Simulation summary

Cs2SCl6 (Fm-3m); r²SCAN; calculated E_gap 2.49 eV
weberite-type La3TaO7 (Cmcm), -3% uniaxial strain along [010], other dimensions held; r²SCAN; E_strained − E_unstrained 7.848 meV/atom; uniaxial stress σ (positive in tension) -5.743 GPa